{"compound": "As1 Ga2 In1 N2", "space_group": "Imm2, No. 44", "method": "r2SCAN+rVV10", "ΔHf [eV/atom]": -0.21}